First-principles data

crystal; system; theory; remark; mixing energy relative to isostructural Ga2TeSe and Ga2TeS sheets [meV/atom]
Ga6Te3Se2S; sheet; SCAN; doubtful: it includes the strain energy of another functional's geometry; -1.284
Ga6Te3SeS2; atomically thin sheet; PET-OMAD-S+D3(BJ) (machine-learned potential); doubtful: the cell and its end members may not have kept one structure; -1.873